{"compound": "AgCuHgSnTe4", "space_group": "I-4", "method": "the study of doping limits (r2SCAN+rVV10, against HSE06's band edges)", "CBM energy minus n-type Fermi-level pinning energy [eV]": -0.08, "p-type doping limit above the VBM [eV]": 0.02, "doping limit (lesser of n-type and p-type) [eV]": -0.08}
{"compound": "TiNbB2", "space_group": "Amm2", "system": "(001) surface", "method": "r²SCAN", "r2SCAN-calculated fluorine adsorption energy ΔE_F [eV]": -2.467}
{"compound": "perovskite ErCrO3(121)", "method": "r2SCAN+U+rVV10", "remark": "about 0.4 eV less on a face of like energy; 4f levels left out", "semi-local DFT electron affinity (EA) [eV]": 3.02, "semilocal ionization energy [eV]": 6.04}
{"compound": "Ti2C", "space_group": "Fd-3m", "method": "the RPA on formation and cohesion (on r2SCAN's orbitals)", "remark": "from hcp Ti", "formation energy in the random phase approximation [eV/atom]": -0.69}
{"compound": "LiAgGa2Te4", "space_group": "I-4", "method": "r²SCAN", "high-frequency dielectric constant ε_∞ (r2SCAN)": 8.03}
{"compound": "Pb3TiO5", "space_group": "P21", "method": "G0W0@r2SCAN (with r2SCAN's spin-orbit coupling added)", "minimum vertical band gap from one-shot GW with spin-orbit coupling [eV]": 3.99, "lowest direct bandgap relative to the fundamental bandgap (one-shot GW with spin-orbit interaction) [eV]": 0.24}
{"compound": "LaScGa", "space_group": "P4/nmm", "method": "r2SCAN+rVV10", "maximum local magnetic moment [μ_B]": 0.30, "saturation magnetic polarisation J_s [T]": 0.15, "absolute spin polarisation at the Fermi level [%]": 66, "min(E_non-FM) − E_FM [meV per magnetic atom]": 32}
{"compound": "Zn16Al15SbO16N16", "space_group": "Cm", "method": "r2SCANh", "V/N [A^3/atom]": 11.1}
{"compound": "ordered Sr0.25Ca0.75O", "space_group": "Pm-3m", "method": "r²SCAN", "calculated minimum direct band gap [eV]": 3.90}
{"compound": "Bi2SnTe4", "space_group": "R-3m", "method": "HSE06", "calculated minimum direct band gap [eV]": 0.80, "calculated band gap with SOC [eV]": 0.00}
{"compound": "L10 FePd(101)", "method": "RPBE", "remark": "on (101), next to Fe and Pd", "final-state energy E_FS for H2 dissociation (adjacent fragments, RPBE) [eV]": -0.46}
{"compound": "AcRh2In2", "space_group": "P4/nmm", "method": "r²SCAN", "magnetic moment per atom [μB/atom]": 0.00}
{"compound": "Y2Ni2Cu15", "space_group": "R-3m", "method": "r²SCAN", "modulus of rigidity (G) [GPa]": 57, "Young's modulus [GPa]": 149}
{"compound": "Y6SbSe4", "space_group": "Cmcm", "method": "r2SCAN+rVV10, with faces that a learned potential relaxed and DFT didn't", "5 nm particle formation energy from slabs optimized with a machine learning potential rather than DFT [eV/atom]": -1.557}
{"compound": "CaSc2O4(311)", "space_group": "Fd-3m", "method": "r²SCAN", "γ_surf [J/m^2]": 1.37}
{"compound": "CdI2-type GeI2", "space_group": "P-3m1", "measured": "formation enthalpy = -92 kJ/mol, or -0.318 eV/atom (298 K)", "method": "r2SCAN+rVV10", "formation energy from the elements [eV/atom]": -0.31}
{"compound": "NaSr8Mn15Sb16", "space_group": "Cm", "method": "r2SCAN+rVV10", "modulus of rigidity (G) [GPa]": 24, "Young's modulus [GPa]": 61}
{"compound": "Li3UO4", "space_group": "I4/mmm", "method": "HSE06", "calculated minimum direct band gap [eV]": 3.66}
{"compound": "Nb2O3", "space_group": "C2/c", "system": "(100) surface", "method": "r²SCAN", "γ_surf [J/m^2]": 1.35}
{"compound": "Rb2Ba6Sb5HO", "space_group": "I4/mcm", "method": "r²SCAN", "compression modulus [GPa]": 26}
{"compound": "ordered Hg0.25Zn0.75Se", "space_group": "P-43m", "method": "r²SCAN", "formation energy from the elements [eV/atom]": -0.69}
{"compound": "Sr2Bi2O2S3", "space_group": "C2/m", "method": "r²SCAN", "remark": "with spin-orbit coupling", "ΔE vs. competing phases [meV per atom]": 52}
{"compound": "ordered Mg0.5Zn0.5Te", "space_group": "P-4m2", "method": "HSE06", "calculated minimum direct band gap [eV]": 2.49, "calculated band gap with SOC [eV]": 2.20}
{"compound": "Ta2Nb2Pd", "space_group": "Fmmm", "method": "r²SCAN", "density ρ [g/cm^3]": 12.53, "ΔE vs. competing phases [meV per atom]": 40, "cohesive energy E_c [eV/atom]": 6.67, "total density of states (TDOS) at E_F [per eV per atom]": 1.06}
{"compound": "CsAu3Si2(001)", "space_group": "Pmmn", "method": "r²SCAN", "γ_surf [J/m^2]": 0.64}
{"compound": "CrTe5(100)", "space_group": "P2/m", "method": "r2SCAN+rVV10", "WF [eV]": 5.25}
{"compound": "ThB12(210)", "space_group": "Fm-3m", "method": "r²SCAN", "γ_surf [J/m^2]": 2.88}
{"compound": "ScIn24Al7N32", "space_group": "P1", "method": "r2SCANh", "calculated band gap with SOC [eV]": 1.46, "density ρ [g/cm^3]": 6.29, "ΔE vs. competing phases [meV per atom]": 69}
{"compound": "BaGe4O9", "space_group": "P321", "method": "DD-r2SCANH with spin-orbit coupling", "difference between the lowest direct and fundamental band gaps (E_dir − E_g) in DD-r2SCANH [eV]": 0.00}
{"compound": "pyrite-type RuS2", "method": "r²SCAN", "magnetic moment per atom [μB/atom]": 0.00}
{"compound": "KCo2In9", "space_group": "P6/mmm", "method": "r2SCAN+rVV10", "A({0001})/A_total from the Wulff construction [%]": 2}
{"compound": "TiV2O7", "space_group": "Pa-3", "method": "r2SCAN+U", "formation energy from the elements [eV/atom]": -2.61}